Calculated properties

When K3P in P63/mmc, #194 (+5.4% shear strain between [1-100] and [0001]) is calculated with PBE, the E_strain is 1.702 meV/atom and the stress in shear is 0.281 GPa.
We ran PBEsol on PdCo in P-6m2, #187 and found that its V/N is 12.8 A^3/atom.
When VTiSiGe in Pmm2, #25 (+2.4% biaxial strain in the (001) plane) is calculated with LDA, the mean density of states in a window of roughly ±0.2 eV centred on E_F is 0.654 states/eV per atom.
We ran LDA (VWN) on PbRuSr2O6 in I4/m, #87 and found that its mean density of states in a window of roughly ±0.2 eV centred on E_F is 0.317 states/eV per atom, its spin polarisation near the Fermi level is -80.55 % and its maximum site-projected spin moment is 1.330 μB.
We ran PBE0@PBE on GeSiS4 in I-4 (+3% uniaxial strain along [001], other dimensions held) and found that its calculated electronic band gap is 4.11 eV.
When SnIn2Pd9 in P-3m1, #164 (on the lattice of Ag9In2Sn) is calculated with WC (remark: doubtful), the mean density of states in a window of roughly ±0.4 eV centred on E_F is 0.628 states/eV per atom.
We ran PET-MAD-S 1.6 (machine-learned potential) on HgCaAs in P63/mmc, #194 and found that its V/N is 24.2 A^3/atom.
We ran r2SCAN on Rb4NiSi2O7 in P-1 and found that its maximum site-projected spin moment is 1.610 μB.
When Al3PAsSb in P3m1, #156 is calculated with SCAN (remark: doubtful: it includes the strain energy of another functional's geometry), the formation energy per atom is -0.46 eV per atom.
When In2GaAlN4 in P-42m is calculated with MACE-MPA-0 (machine-learned potential), the formation energy per atom is -0.43 eV per atom.
When TaYO4 in P21, #4 (+1% biaxial strain in the (001) plane) is calculated with revPBE, the average electron effective mass is 1.34 m_0.
We ran LDA on a sheet of InGaS2 (remark: doubtful) and found that its ionization potential is 6.40 eV.